Computed values

With DFT (r2SCAN), we obtain for barium strontium oxide (Ba2SrO3) in Cmcm (under an applied pressure of 3 GPa) a lattice constant a of 11.08 Å, a b-axis lattice constant of 6.312 Å, a lattice constant c of 6.398 Å, a density of 6.090 g/cm3, a mean nearest-neighbor separation of 2.600 Å and a minimum distance from O to its nearest neighbors of 2.553 Å.